Simulation summary

| formula | space group | method | result |
|---|---|---|---|
| ZnNi2Mn | Fm-3m | DFT (r2SCAN) | unscreened plasma energy of free electrons 6.46 eV; lowest plasmon 14.79 eV; plasmonic quality −ε1/ε2 at 633 nm 0.26; sunlight absorbed by an opaque piece 38 %; daylight through a 10 nm film 31 %; mean interband ε2 from 800 to 2500 nm 17 |
| Fr2Mg3H8 | C2/m | r2SCAN shifted to the HSE06 gap | onset of direct absorption at 1 per μm 4.26 eV; calculated onset above band gap 0.94 eV; onset of direct absorption at 10 per μm 4.72 eV; direct absorption at 589 nm 0.00 per μm; efficiency of an ideal solar cell 0.5 μm thick by direct absorption 0.1 % |